Task: estimate the r2SCAN result for Ba₂ThZrO₆ (space group P2₁/c, no. 14).
Answer: enthalpy of formation -3.60 eV per atom